Computed values

Within GGA-PBEsol, N₂TiZn (I4̄2d) (under +1.12% shear between [001] and [100]) is found to have a computed E_gap of 1.63 eV.

PbS₂ (I4/mcm) (+2.4% axial strain in the [100] direction) was studied in PET-OMAD-S (machine-learned potential), where its strain energy equals 1.803 meV/atom and its uniaxial stress σ (positive in tension) equals 1.059 GPa.

Within GGA-PBEsol, δ′-NbN (P63/mmc) (+1.6% uniaxial strain along [0001]) is found to have a product of resistivity and electron mean free path in the ab plane of 26.45 10⁻¹⁶ Ω m², a c-axis resistivity–mean free path product of 18.13 10⁻¹⁶ Ω m², a strain energy of 4.705 meV/atom and a uniaxial stress σ (positive in tension) of 9.056 GPa.

zeta′-Au₅Sn was studied in GGA-PBEsol, where its density of states N(E) averaged over approximately E_F ± 0.2 eV equals 0.273 states/eV per atom.

Within SCAN+rVV10, AlBNP (Pmc2₁) (+1.5% biaxial strain parallel to (100)) is found to have a computed E_gap of 0.96 eV.

As₄BrKO₆ (P6/mmm) was studied in vdW-DF3-opt2, where its computed smallest valence-to-conduction band gap at the same k-point equals 3.022 eV.

MnPb₄ (Im3̄m) was studied in MACE-MPA-0 (machine-learned potential), where its volume equals 30.7 A^3/atom.

FeSi (Pm-3m) was studied in r²SCAN, where its volume equals 10.2 A^3/atom.